First-principles data

When a 2D form of Bi4Sb2Te9 is calculated with r2SCAN, the electron affinity is 4.24 eV.

We ran LDA on the (10-10) surface of MgCdZnTe3 [P63mc] (11.6 Å film) (remark: doubtful: it includes the strain energy of another functional's geometry) and found that its surface formation energy is 0.39 J m-2.

When SnSi4Ge2C3 [Cm] is calculated with PBE, the Ge–neighbour distance averaged over the 4 closest atoms is 2.364 Å and the C–neighbour distance averaged over the 4 closest atoms is 2.044 Å.

When ZrHfSi2O8 [I-4] is calculated with PBEsol, the theoretical density is 6.462 g/cm3, the avg. NN distance rNN is 1.737 Å, the cell parameter a is 4.727 Å, the c-axis length is 10.44 Å and the Si–neighbour distance averaged over the 4 closest atoms is 1.658 Å.